Al2Ge2O7(110) (space group C2/c, no. 15)
functional: r²SCAN+rVV10
surface energy σ: 1.42 J m-2

AsTeS2(010) (space group P1, no. 1)
functional: r²SCAN+rVV10
surface energy σ: 0.14 J m-2

Sn4TiZr3O12(021) (space group Pm, no. 6)
functional: r2SCAN meta-GGA
surface energy σ: 0.65 J m-2

MgHgO2 (space group R-3m), (11-23) surface
functional: r²SCAN+rVV10
remark: perhaps lowered by a distortion
surface energy σ: 0.90 J m-2

BiTlTe2(10-14) (space group R-3m, no. 166)
functional: r²SCAN+rVV10
surface energy σ: 0.34 J m-2

Ni6InSi (space group P4/mmm), (113) surface, no spin
functional: DFT-LDA
surface energy σ: 2.11 J m-2

TaLiTeO6(02-21) (space group R3, no. 146)
functional: DFT (PBEsol)
remark: may be polar
surface energy σ: 1.27 J m-2

InGa15N16 (space group Im-3m), (310) surface
functional: r2SCAN meta-GGA
surface energy σ: 1.21 J m-2

In5AgS8(111) (space group Pmma, no. 51)
functional: r2SCAN meta-GGA
surface energy σ: 0.47 J m-2

MAB phase AlMn2B2(101)
functional: r2SCAN meta-GGA
surface energy σ: 2.12 J m-2

HfZr3 (space group P63/mmc), (10-13) surface
functional: r2SCAN meta-GGA
surface energy σ: 1.93 J m-2

Ga2InIr3(110) (space group P4/mmm, no. 123)
functional: r2SCAN meta-GGA
surface energy σ: 1.59 J m-2

Pd16B3 (space group C2/c), (10-1) surface
functional: RPBE
surface energy σ: 1.20 J m-2

RuAuTe4(101) (space group P2/m, no. 10)
functional: r2SCAN meta-GGA
surface energy σ: 0.51 J m-2

RbSbF5(10-1) (space group P1, no. 1)
functional: r²SCAN+rVV10
surface energy σ: 0.23 J m-2

Ga2CuLu(010) (space group Cmcm, no. 63)
functional: r2SCAN meta-GGA
surface energy σ: 1.09 J m-2